DFT results

- diamond cubic Si (space group Fd-3m), Ag on Si's site, charge -2, spin 1/2, about C1 symmetry, nucleus: Si with 4 Si at 2.34 to 2.37 Å, 5.92 Å from the atom with the most spin: PBEsol on HSE06 geometries (remark: the isotropic part lacks core polarization) isotropic ²⁹Si hyperfine coupling a -8.95 MHz, axial ²⁹Si hyperfine coupling b (A∥ = a + 2b) -2.14 MHz
- 4H-SiC (space group P63mc), Co on Si's site, 4H polytype, charge 0, spin 1/2, on the hexagonal site of Si, about Cs symmetry, nucleus: Si with 4 C at 1.88 to 1.89 Å, 3.12 Å from the atom with the most spin, mean of 3 alike: r²SCAN on HSE06 geometries (remark: may be spin-contaminated; the isotropic part lacks core polarization) isotropic ²⁹Si hyperfine coupling a -20.7 MHz, axial ²⁹Si hyperfine coupling b (A∥ = a + 2b) -1.78 MHz
- alpha-quartz SiO2 (space group P3221), Ge on Si's site next to a vacancy of O, charge -1, spin 1/2, about C1 symmetry, nucleus: Si with 3 O at 1.64 to 1.66 Å and 1 Ge at 2.62 Å, 2.62 Å from the atom with the most spin: PBEsol on HSE06 geometries (remark: a lower, rearranged state exists; the isotropic part lacks core polarization) isotropic ²⁹Si hyperfine coupling a -933 MHz, axial ²⁹Si hyperfine coupling b (A∥ = a + 2b) -29.8 MHz
- beta-Si3N4 (space group P63/m), C on Si's site, charge -1, spin 1/2, about C1 symmetry, nucleus: Si with 4 N at 1.72 to 1.74 Å, 2.52 Å from the atom with the most spin: DD-PBE0 on HSE06 geometries (remark: this charge is never the stable one; the isotropic part lacks core polarization) isotropic ²⁹Si hyperfine coupling a -62.7 MHz, axial ²⁹Si hyperfine coupling b (A∥ = a + 2b) -3.49 MHz